When zirconium(III) nitride (ZrN) [Fm3̄m] ([111] tensile test at a constant confining pressure of 8 GPa, other stresses relaxed, stress and strain measured from the hydrostatically compressed state) is calculated with r2SCAN, the volume change (at 1% tensile strain) is 0.4 %, the volume change (at 2.5% tensile strain) is 1.0 %, the volume change (at 5% tensile strain) is 2.1 %, the volume change (at 7.5% tensile strain) is 3.1 %, the volume change (at 10% tensile strain) is 4.4 % and the volume change (at 12.5% tensile strain) is 5.7 %.